MgSiO3 [C2/m, monoclinic] by optB88-vdW -> conduction-band effective mass 0.43 m_e
ordered Sn0.5Si0.5O2 [P21, monoclinic] by DFT-PBE -> conduction-band effective mass 0.59 m_e
Al4PAs2Sb [Pm, monoclinic] by MS2 (remark: doubtful) -> conduction-band effective mass 0.31 m_e
MoWS3Se [Cm, monoclinic], +3% biaxial strain in the (100) plane by DFT (LDA) (remark: doubtful: the gap is so narrow that the bands may be inverted) -> conduction-band effective mass 0.49 m_e
BaSrHfZrO6 [Pmmm] by DFT-PBEsol -> conduction-band effective mass 0.47 m_e
AlYO3 [Imma, orthorhombic], +2% biaxial strain in the (001) plane, other dimensions held by DFT (LDA) -> conduction-band effective mass 0.79 m_e
alpha-Cr2O3, +0.75% uniaxial strain along [11-20] by DFT-PBEsol (remark: doubtful: the k-points may have missed a band edge, or a crossing of bands) -> conduction-band effective mass 1.64 m_e
Al2AsSb [R3m] by DFT (LDA) -> conduction-band effective mass 0.11 m_e
ordered HfSe1.5S0.5, 2D form, -0.8% uniaxial strain along a shortest lattice vector by revTPSS -> conduction-band effective mass 0.32 m_e
YTlO3 [R32] by DFT (r2SCAN) -> conduction-band effective mass 0.29 m_e
TiZrPb2O6 [P4/mmm, tetragonal] by DFT-PBE (remark: doubtful) -> conduction-band effective mass 0.28 m_e
Cu2LiRbTe2 [P-3m1, trigonal] by DFT-PBE -> conduction-band effective mass 0.13 m_e
SnGeBi2Te5 [R3m] by rev-vdW-DF2 (remark: doubtful: the gap is so narrow that the bands may be inverted) -> conduction-band effective mass 0.18 m_e
ordered Ge0.5Si0.5O2 [F-43m, cubic] by DFT-PBEsol -> conduction-band effective mass 0.49 m_e
Hf3ZrO8 [P-4m2], +2% biaxial strain in the (110) plane by DFT-PBE -> conduction-band effective mass 1.08 m_e
LiPNF [R3m, rhombohedral], on the lattice of LiAsNF by PBE+D3(BJ) -> conduction-band effective mass 0.53 m_e
Ti2SrBaO6 [Fm-3m, cubic], -1.5% uniaxial strain along [111] by DFT-PBE -> conduction-band effective mass 0.54 m_e
NbTaO5 [P2/m, monoclinic], +1.5% biaxial strain in the (001) plane by DFT-PBE (remark: doubtful) -> conduction-band effective mass 0.62 m_e
WO3 [Cmcm, orthorhombic], -2% uniaxial strain along [100] by DFT (r2SCAN) -> conduction-band effective mass 0.36 m_e; vs experiment: unstrained WO3 (P21/c): electron mass = 0.9 m_e (298 K, approximate value)
Mo2W2S5Se3 [Pm, monoclinic], -1.2% uniaxial strain along [100] by PBE+D3(BJ) -> conduction-band effective mass 0.67 m_e
Sn2CaSrO6 [I-42m, tetragonal] by mBJ -> conduction-band effective mass 0.36 m_e
ZrSiC2 [P63mc, hexagonal] by RPBE -> conduction-band effective mass 0.23 m_e
Br2Cl3F3 [Cm, monoclinic] by DFT (LDA) (remark: doubtful: it relaxed to a cell whose proportions differ from the given one's by over 8%) -> conduction-band effective mass 0.94 m_e
HfSi5C6 [P3m1, trigonal] by DFT-PBE -> conduction-band effective mass 0.94 m_e
ordered Na0.5Li0.5H [P4/mmm, tetragonal], -2% biaxial strain in the (001) plane by DFT (r2SCAN) -> conduction-band effective mass 0.47 m_e
Sr2Br3I [P-6m2] by DFT (LDA) -> conduction-band effective mass 0.40 m_e
WSnO5 [Pm, monoclinic] by DFT-PBEsol (remark: doubtful) -> conduction-band effective mass 0.45 m_e
B2NP [Cmm2, orthorhombic], at 1.5 GPa by PBE+D3(BJ) (remark: doubtful: the gap is so narrow that the bands may be inverted) -> conduction-band effective mass 0.41 m_e
Zr2PbBaO6 [I4mm, tetragonal] by DFT-PBEsol -> conduction-band effective mass 0.57 m_e
AuInS3 [Cc, monoclinic], -0.75% biaxial strain in the (001) plane by AM05 -> conduction-band effective mass 0.70 m_e
PbTiSr2O6 [P4/mmm, tetragonal] by DFT-PBEsol -> conduction-band effective mass 0.17 m_e
Lu2YAlO6 [I4/m] by TPSS -> conduction-band effective mass 0.33 m_e